DFT results

aqueous [Zr(C6H4NO2)(OH)3(H2O)], octahedral, singlet, ligand bound by 1 carboxyl O and 1 ring N; ligand, in any protonation state: picolinate by B3LYP-D4/C-PCM with 12 explicit outer waters -> mean bond length from Zr to the ligand's carboxyl O 2.186 Å, mean bond length from Zr to the ligand's ring N 2.403 Å, mean bond length from Zr to hydroxide 2.010 Å, mean bond length from Zr to water 2.294 Å, number of hydrogen bonds donated to the outer waters 5, number of hydrogen bonds accepted from the outer waters 5